Calculated properties

With HSE06, we obtain for the (110) Pb₃SnSe₄ surface (P4/mmm) (15.1 Å thick layer) an ionization potential of 4.3 eV. Calculations on Bi₄MoWO₁₂ (C2) with SCAN (remark: doubtful: it includes the strain energy of another functional's geometry) yield a mixing energy relative to Bi₂WO₆ and Bi₂MoO₆ in the Aea2 structure of 0.754 meV atom⁻¹. Calculations on the (100) VCo₃Ni₄ surface (I4/mmm) (8.6 Å thick layer) with BEEF-vdW (remark: doubtful) yield an E_vac − EF of 4.7 eV. With PBEsol, we obtain for Be₂Zr (P6/mmm) a volume per atom of 13 Å³/atom. Calculations on a neutral Zn-site vacancy in LiZn₂GaO₄ (I4̄2m) (32 atoms/cell) with DD-r²SCANH (remark: doubtful) yield a calculated largest gap near EF of 2.442 eV. Calculations on the (112̄0) Au₃Zn surface (P6̄m2) (5.8 Å thick layer) with r2SCAN yield a mean nearest-neighbor separation of 2.598 Å, a distance between the top and bottom atomic planes of the slab of 4.466 Å and a minimum nearest-neighbour distance of 2.544 Å. Calculations on the (100) surface of Ga2I3 (P21/c) (12.8 Å film) with r2SCAN yield an ionization potential of 5.8 eV. Calculations on Sr-site La in SrSnSeTe (Pmm2) (1/8 substitution) with r2SCAN yield an energy of substitution of 0.4 eV. With LDA+U, we obtain for a nanosheet of Sn₂NiF₆ (P3̄) (layer number N = 1) a magnetization M of 0.2 μB per atom. With r2SCAN, we obtain for Ca2ZnNSb (P4/mmm) a unit-cell edge length a of 5.006 Å and a cell length c of 4.027 Å. With rev-vdW-DF2, we obtain for Cu-site Mn in Ru₃CuAl₆ (C2) (1/4 substitution) (remark: doubtful: it includes the strain energy of another functional's geometry) an energy of substitution of -0.4 eV. Calculations on vanadium-site Zr in VNbCSn (P3̄m1) (1/8 substitution) with PET-OMat-S (machine-learned potential) yield an energy of substitution of -0.5 eV. Calculations on Be₃ZnSeTe₃ (Pmm2) with SCAN+rVV10 yield an E_f of -0.5 eV atom⁻¹. With WC, we obtain for La2FeMoCu2Al10 (C2) an average DOS within approximately ±0.4 eV of the Fermi level of 0.532 states/eV per atom and a spin polarization P close to the Fermi level of -11.23 %. Calculations on the (101) alpha″-Fe₈N surface (4.1 Å thick layer) with r²SCAN+SOC yield a magnetization M of 2.5 μB per atom. Calculations on the (110) BaAu₂ surface (I4₁/amd) (9.4 Å thick layer) with HSE12 yield a calculated bandgap energy of 0.0 eV. With SOGGA, we obtain for YPtSi (Pnma) an average DOS within approximately ±0.4 eV of the Fermi level of 0.412 states/eV per atom. Calculations on the (110) surface of Y8FeGa2 (C2/m) (9.5 Å film) with r2SCAN yield an E_vac − EF of 3.1 eV. Calculations on the (112̄0) Li₂PbF₆ surface (P3̄1m) (5.0 Å thick layer) with HISS yield an EA of 5.5 eV. With r2SCAN, we obtain for Te-site Sb (next to 3 Ba, 2 Ca and 1 Sr) in Ba₂SrCaTe₄ (P2/m) (1/16 substitution) a net spin magnetic moment per cell of 1 μB. Calculations on TaMoO₄ (Cmmm) with PBEsol (remark: without LO-TO splitting) yield a highest Γ-point phonon frequency of 710 cm⁻¹. With rVV10, we obtain for I substituting for Te in AuTeH (P-1) (1 in 12) a mean distance between the dopant and its 3 nearest neighbours of 2.821 Å and a change in cell volume per atom of 0.827 %. With PBEsol, we obtain for the (110) Sc₄RuAg₃ surface (P4/mmm) (6.9 Å thick layer) an E_vac − EF of 3.7 eV. Calculations on ScCo₄Au (F4̄3m) with r2SCAN yield a unit-cell edge length a of 6.837 Å. Calculations on a neutral La vacancy in MgLa2CoC (P4/mmm) (30-atom cell, from the pure elements) with PET-OMat-S (machine-learned potential) yield a ΔEf of 1.2 eV. With LDA, we obtain for a (112̄0) thin film of LaHg₂ (approximately 8 Å thick, with Cu on the outermost Hg sites) an average DOS within approximately ±0.2 eV of the Fermi level of 0.918 states/eV per atom. With PBEsol, we obtain for Zn₄Al (C2/m) a calculated bandgap energy of 0.0 eV. Calculations on In-site Hg (site 3 of 3) in Au₄In₅Sn₃ (I4̄2m) (doped with 10% mercury) with PBEsol yield an average DOS within approximately ±0.4 eV of the Fermi level of 0.336 states/eV per atom. With r2SCAN, we obtain for the (100) surface of MgZnO2 (P4/nmm) (7.5 Å film) a surface energy per unit area of 2.1 J/m2. Calculations on the (110) ordered Hg₀.₅Zn₀.₅S surface (Pmn2₁) (10.6 Å thick layer) with PBEsol yield an ionization potential of 5.8 eV. With PET-OMat-S (machine-learned potential), we obtain for TaCo (Cmcm) an E_f of -0.2 eV atom⁻¹. Calculations on Ca₄Y₇PbO₁₆ (Cm) (closely spaced impurity pair) with r²SCAN+rVV10 yield a pair interaction energy E_int (negative values indicate attraction) of -0.738 eV.